First-principles data

At the optB88-vdW//r2SCAN+rVV10 level, bis(ethylcyclopentadienyl)ruthenium adsorbed on bare amorphous Al2O3 (1.11 nm² cell) (remark: not checked against measurements; includes a rearrangement of the surface; one patch of a glass that a learned potential made) shows an E_ads of the molecule (negative = bound) of -1.87 eV.
According to optB88-vdW//r2SCAN+rVV10, dimethylbis(methylcyclopentadienyl)hafnium adsorbed on H-capped silicon (100)-(2×1) surface, one H on each atom of the dimers (slab cell with a surface area of 1.18 nm²) (remark: not checked against measurements; crowded by its periodic images) has an E_ads of the molecule (negative = bound) of -0.80 eV.
According to optB88-vdW//r2SCAN+rVV10, H2 adsorbed on β-Si3N4(0001) with 6.0 OH and 6.0 NH per nm², carrying the product of O-H* + Ru(tmm)(CO)3 → O-Ru(CO)3(tmm·H)* (slab cell with a surface area of 1.50 nm²) (remark: not checked against measurements; the slab has a lower form) has an E_ads of the molecule (negative = bound) of -0.10 eV.
According to rev-vdW-DF2//r2SCAN+rVV10, (tert-butylimido)tris(dimethylamido)tantalum adsorbed on a full inhibitor layer of butanethiol (bound by BuSH → C4H9* + S* + ½ H2; 2.7 per nm²), less one molecule per cell, on bare W(110) surface (slab cell with a surface area of 1.48 nm²) (remark: not checked against measurements; the inhibitors move aside, over an unknown barrier) has an E_ads of the molecule (negative = bound) of -0.77 eV.
According to r2SCAN+rVV10, tetrakis(dimethylamido)hafnium adsorbed on a full inhibitor layer of trimethoxy(phenyl)silane (bound by SiPh(OMe)3 + H* → SiC8H11O2* + CH4O; 2.5 per nm²) on a-HfO2 slab with 6.7 surface OH per nm² (slab cell with a surface area of 1.19 nm²) (remark: not checked against measurements; one patch of a glass that a learned potential made) has an E_ads of the molecule (negative = bound) of -0.86 eV.
At the r2SCAN+rVV10 level, tetrakis(dimethylamido)hafnium adsorbed on a full inhibitor layer of aniline (bound by aniline + OH* → C6H6N* + H2O; 3.6 per nm²), less one molecule per cell, on wurtzite CoO(0001) with 5.7 bridging OH per nm² (a model of cobalt's native oxide) (1.40 nm² cell) (remark: not checked against measurements; includes a rearrangement of the surface) shows an E_ads of the molecule (negative = bound) of -1.02 eV.
At the r2SCAN+rVV10 level, tricarbonyl(trimethylenemethane)ruthenium adsorbed on a full inhibitor layer of acetic acid (bound by AcOH + OH* → C2H3O2* + H2O; 3.4 per nm²) on amorphous SiO2 with 4.1 OH per nm² (1.45 nm² cell) (remark: not checked against measurements; one patch of a glass that a learned potential made; the slab has a lower form) shows an E_ads of the molecule (negative = bound) of -0.61 eV.
According to optB88-vdW//r2SCAN+rVV10, RuO4 adsorbed on a full inhibitor layer of benzenethiol (bound by PhSH → C6H5S* + ½ H2; 5.4 per nm²) on bare Cu(111) surface (slab cell with a surface area of 1.48 nm²) (remark: not checked against measurements; the adsorbed precursor is ionized, so this holds only at about one per cell) has an E_ads of the molecule (negative = bound) of -0.94 eV.
At the r2SCAN+rVV10 level, MoOCl4 adsorbed on AlN(0001), with NH2 on three in four of the top Al atoms and NH3 on the rest (1.00 nm² cell) (remark: not checked against measurements; an electron probably moves on adsorption; the adsorbed molecule is an ion; the polar slab has an unscreened field) shows an E_ads of the molecule (negative = bound) of -0.87 eV.
According to r2SCAN+rVV10, RuO4 adsorbed on a full inhibitor layer of hexafluoroacetylacetone (enol) (bound by Hhfac → C5HO2F6* + ½ H2; 2.5 per nm²) on bare Ru(0001) surface (slab cell with a surface area of 1.57 nm²) (remark: not checked against measurements; it binds more strongly between the inhibitors) has an E_ads of the molecule (negative = bound) of -0.40 eV.
At the optB88-vdW//r2SCAN+rVV10 level, Mo(CO)6 adsorbed on a full inhibitor layer of 1-hexyne (bound by BuCCH → C6H9* + ½ H2; 5.9 per nm²), less one molecule per cell, on bare Mo(110) (1.54 nm² cell) (remark: not checked against measurements) shows an E_ads of the molecule (negative = bound) of -0.60 eV.
At the rev-vdW-DF2//r2SCAN+rVV10 level, pentanenitrile adsorbed on TiN (100), bare (slab cell with a surface area of 1.16 nm²) (remark: not checked against measurements) shows an E_ads of the molecule (negative = bound) of -0.92 eV.